The (010) face of β-silver aluminium oxide (3.4-Å-thick slab) was studied in r²SCAN, where its mean distance to the nearest neighbour equals 1.812 Å, its distance between the film's outermost nuclei equals 2.788 Å and its shortest distance between two atoms equals 1.701 Å.
A freestanding sheet of WSeTe (P6_3mc) (2 monolayers) was studied in rev-vdW-DF2, where its mean distance to the nearest neighbour equals 2.615 Å, its height between the outermost atoms equals 10.32 Å and its mean spacing of the layers equals 6.805 Å.
Within PBE, the (100) face of BaSrHfZrO6 (I-4) (11.7-Å-thick slab) is found to have a mean distance to the nearest neighbour of 2.146 Å, a distance between the film's outermost nuclei of 10.83 Å and a shortest distance between two atoms of 1.934 Å.
Within PBEsol, the (100) face of BaLiTeF (P4/nmm) (8.9-Å-thick slab) is found to have a mean distance to the nearest neighbour of 2.607 Å, a distance between the film's outermost nuclei of 6.675 Å and a shortest distance between two atoms of 2.469 Å.
The (110) face of YHg (Pm-3m) (15.6-Å-thick slab) was studied in r²SCAN, where its mean distance to the nearest neighbour equals 3.182 Å, its distance between the film's outermost nuclei equals 13.07 Å and its shortest distance between two atoms equals 3.168 Å.
Within r²SCAN, the (100) face of anatase hafnium(IV) oxide (I4_1/amd) (6.0-Å-thick slab) is found to have a mean distance to the nearest neighbour of 1.976 Å, a distance between the film's outermost nuclei of 4.648 Å and a shortest distance between two atoms of 1.916 Å.
The (11-20) face of wurtzite aluminium arsenide (10.0-Å-thick slab) was studied in PBEsol, where its mean distance to the nearest neighbour equals 2.435 Å, its distance between the film's outermost nuclei equals 8.424 Å and its shortest distance between two atoms equals 2.403 Å.
Within PBE, the (100) face of Sc4AlN5 (C2/m) (4.5-Å-thick slab) is found to have a mean distance to the nearest neighbour of 1.970 Å, a distance between the film's outermost nuclei of 3.009 Å and a shortest distance between two atoms of 1.896 Å.